Computed values

orthorhombic In5GaP3As3 (#25), point defect V_In^{×} (site 4 of 5), relative to the pure elements, supercell of 24 atoms / DFT (r2SCAN) / defect formation energy 3.90 eV
VMn5Ga4 (P4/mmm), (110) surface, 8.0 Å film / DFT (LDA) (remark: doubtful) / magnetization M 1.03 μB per atom
tetragonal LaCu2O4 (#88), point defect Ag_Cu, on 1 of 8 sublattice sites / hybrid DFT (HSE06) (remark: doubtful: the cells may differ in a second way, such as a distortion that only some of them made, so their differences needn't come from the stated change) / maximum spin magnetic moment on a single atom 0.704 μ_B
monoclinic Ca3Ag2F8 (#10), (100) face, slab thickness = 20.0 Å / OFR2 (remark: doubtful: it includes the strain energy of another functional's geometry) / surface energy σ 0.30 J m-2
rhombohedral LaPd2Ga (#166), point defect Zn_Ga, on 1 of 8 sublattice sites / r²SCAN+SOC / DOS within ~0.4 eV of EF 0.519 states/eV per atom
monoclinic Mo2ReS5Te (#8), 2D form, 2 ML / rVV10 / cleavage energy Ecl 0.49 J m-2
sanmartinite (ZnWO4), point defect As_O (2-fold site), on 1 of 16 sublattice sites / hybrid DFT (HSE06) (remark: doubtful: it relaxed to a cell whose proportions differ from the given one's by over 8%) / theoretical largest gap near EF 1.957 eV / theoretical E_LUMO − E_HOMO 1.957 eV / net spin magnetic moment per cell 1 μ_B / maximum spin magnetic moment on a single atom 0.382 μ_B
orthorhombic SrGeOSe2 (#19), (100) face, slab thickness = 7.0 Å / DFT (r2SCAN) / conduction band minimum below the vacuum level 2.94 eV
trigonal CdZn5S2Se4 (#156), point defect Cl_Se (site 1 of 4), on 1 of 12 sublattice sites / DFT-PBEsol / energy of substitution 1.12 eV
tetragonal Pt3Cu4 (#139), (001) face, slab thickness = 12.1 Å / HSEsol (remark: doubtful: it includes the strain energy of another functional's geometry) / surface energy σ 2.16 J m-2
trigonal SrSnTeO6 (#149), (11-20) face, slab thickness = 8.0 Å / HISS+SOC / conduction band minimum below the vacuum level 4.29 eV
triclinic W4Sn2Te7SSe4 (#1) / MACE-MPA-0 (machine-learned potential) (remark: doubtful: it includes the strain energy of another functional's geometry) / ΔEf -0.16 eV per atom